At the TASK on r2SCAN geometries level, ZnTe:In (F-43m, N_In = 2.8×10²⁰ cm⁻³, 1.56% of Zn sites) (ordered doping with neutral centers, lattice parameters constrained to undoped r2SCAN+rVV10 values, excluding spin-orbit coupling) (remark: not checked against measurements) shows a shift of the valence band maximum on doping, referenced to the host atomic cores of 0.000 eV, a spectral weight P_Km(k) of the valence band edge state of 99 %, an atom-projected weight of In at the valence band edge E_V of 0.2 % and an E_v(minority spin) − E_v(majority spin) of 0.007 eV.

According to r2SCAN meta-GGA, Si:Ti (Fd-3m, [Ti] = 3.9×10²⁰ cm⁻³, 0.781% of Si sites) (periodically doped with neutral impurities, r2SCAN cell parameters from before doping, excluding SOC) (remark: not checked against measurements) has a shift of the valence band maximum on doping, referenced to the host atomic cores of -0.048 eV, a spectral weight P_Km(k) of the valence band edge state of 95 %, an atom-projected weight of Ti at the valence band edge E_V of 6.1 %, an E_C(doped) − E_C(undoped) with the host cores aligned of -0.080 eV, a conduction-band-edge spectral weight after doping of 63 % and a Ti character of the CBM of 46 %.

At the LAK on r2SCAN geometries level, crystalline InGaZnO₄ (R3m) containing 7.7×10²⁰ cm⁻³ of substitutional W on 6.25% of the Ga positions (Ga/Zn layer-ordered crystal, charge-neutral dopants repeated periodically, cell at the pristine-host r2SCAN lattice, dopant site 3m, spin-orbit omitted) (remark: not checked against measurements; another form is close in energy, and other methods may prefer it) shows a shift of the valence band maximum on doping, referenced to the host atomic cores of -0.027 eV, a spectral weight P_Km(k) of the valence band edge state of 95 %, an atom-projected weight of W at the valence band edge E_V of 0.2 %, an E_v(minority spin) − E_v(majority spin) of 0.009 eV, an E_C(doped) − E_C(undoped) with the host cores aligned of 0.015 eV and a conduction-band-edge spectral weight after doping of 99 %.

At the r2SCAN on r2SCAN+rVV10 geometries level, I-doped 2H-MoS₂ (P63/mmc) with 1% of S sites substituted (3.7×10²⁰ cm⁻³) (bulk layered host at its undoped r2SCAN+rVV10 lattice constants, regularly spaced neutral dopants, without spin-orbit effects) (remark: not checked against measurements; its carriers are neither clearly free nor bound) shows a shift of the valence band maximum on doping, referenced to the host atomic cores of -0.007 eV, a spectral weight P_Km(k) of the valence band edge state of 99 %, an atom-projected weight of I at the valence band edge E_V of 0.1 % and an E_v(minority spin) − E_v(majority spin) of 0.012 eV.